Computed values

Fe2Ge [I4/mmm] was studied in r2SCAN meta-GGA, where its lattice parameter along the a axis equals 3.132 Å, its unit cell dimension c equals 7.768 Å, its density ρ equals 8.031 g/cm³, its mean nearest-neighbour distance equals 2.548 Å and its shortest interatomic contact equals 2.541 Å. A sheet of InNbO3 was studied in r²SCAN+rVV10, where its electron affinity equals 3.3 eV. Within BEEF-vdW, CrPd4Au4 [I4/mmm] (remark: not the ground state) is found to have a magnetic moment of 0.4 μB per atom. A (100)-oriented surface of Cs2PbF2Cl2 [I4/mmm] (film thickness 12.2 Å) was studied in r²SCAN+SOC, where its electron affinity equals 2.1 eV. Within r2SCAN meta-GGA, a neutral native Mn interstitial in Mn2Cl2BrI [Cm] (24 atoms per supercell, pure elements as reference) (remark: doubtful: it includes the strain energy of another functional's geometry) is found to have a formation energy of 2.8 eV. Within PBEsol+DMFT, Nb5WMn4 [P4/mmm] is found to have a calculated Eg of 0.0 eV. Within r2SCAN meta-GGA, Cl substituting for P (6-fold site) in TiCo6P4 [P-6m2] (site fraction 1/12) is found to have a DOS near EF (about ±0.4 eV) of 0.811 states/eV per atom. A (110)-oriented surface of Nb3V [Fm-3m] (film thickness 4.5 Å) was studied in DFT (PBEsol), where its work function φ equals 4.5 eV.